Computed values

At the rev-vdW-DF2 level, CCHCCHCO adsorbed on Ru(0001) (remark: this method missed its lab check) shows a formation energy (against CH4(g), H2O(g) and H2(g)) of 4.80 eV.